Crystal & Space group & System & Theory & Remark & Formation energy [eV/atom] \\
\hline
FrZnAs & P-6m2 & - & PET-MAD-S 1.6 (machine-learned potential) & - & -0.52 \\
AgAu6In & P-6m2 & - & HSE06 & doubtful: it includes the strain energy of another functional's geometry & -0.11 \\
BAl2PSb2 & Imm2 & - & rSCAN & doubtful: it includes the strain energy of another functional's geometry & -0.01 \\
Ta2MoWN2 & P4mm & 1 + 1 superlattice & mBEEF & doubtful: it includes the strain energy of another functional's geometry & -0.73 \\